| crystal | space group | system | theory | remark | result |
|---|---|---|---|---|---|
| MgCdB4 | Pmma | - | r2SCAN+D4 | - | density of states within about 0.4 eV of the Fermi energy 0.215 states/eV per atom |
| FeRu3 | I4/mmm | - | DFT-LDA | - | density of states within about 0.4 eV of the Fermi energy 1.192 states/eV per atom; highest spin magnetic moment among all atomic sites 1.033 μB; MCA energy (positive for easy-axis anisotropy) 0.014 meV per atom; uniaxial magnetocrystalline anisotropy constant Ku (positive for easy axis) 0.183 MJ/m³; orbital moment of the most magnetic element 0.041 μB |
| UGa | Cmmm | started as Cmmm | PBEsol+SOC | - | density of states within about 0.4 eV of the Fermi energy 2.011 states/eV per atom; maximum absolute local orbital moment 0.420 μB |
| PtNiSi2 | Pm | biaxially strained by +0.8% in the (001) plane | AM05 | - | density of states within about 0.4 eV of the Fermi energy 0.285 states/eV per atom |
| Y3TiCo8 | R3m | - | DFT-LDA | - | density of states within about 0.4 eV of the Fermi energy 1.441 states/eV per atom; highest spin magnetic moment among all atomic sites 0.005 μB |
| Hf4SnS9Te | P3m1 | - | HSE06+D3(BJ) | - | density of states within about 0.4 eV of the Fermi energy 0.124 states/eV per atom |
| Ta3WSeTe7 | R3m | - | rev-vdW-DF2 | - | density of states within about 0.4 eV of the Fermi energy 0.598 states/eV per atom |
| Mn6S4SeTe | Cm | under uniaxial strain of +0.5% in the [001] direction | DFT (PBEsol) | not the ground state | density of states within about 0.4 eV of the Fermi energy 0.628 states/eV per atom; spin polarization P close to the Fermi level -21.61 %; highest spin magnetic moment among all atomic sites 4.186 μB; energy relative to the unstrained structure 0.051 meV per atom; uniaxial stress (+ tensile, − compressive) 0.192 GPa |
| BaCaPb4 | Pnma | biaxially strained by +3% in the (010) plane | HSE06 hybrid DFT | - | density of states within about 0.4 eV of the Fermi energy 0.439 states/eV per atom; mean biaxial stress (tension positive) 1.443 GPa |
| Zr4Ag3Pt5Sn4 | P-43m | - | HSE06 hybrid DFT | - | density of states within about 0.4 eV of the Fermi energy 0.293 states/eV per atom |
| Zr5Al3 | I4/mcm | - | SCAN | - | density of states within about 0.4 eV of the Fermi energy 1.052 states/eV per atom |
| DyCuPb | P4/nmm | - | HSE06 hybrid DFT | doubtful: the cells may be in different spin or electronic states, so their differences needn't come from the stated change | density of states within about 0.4 eV of the Fermi energy 0.457 states/eV per atom; spin polarization P close to the Fermi level 16.10 %; highest spin magnetic moment among all atomic sites 5.075 μB |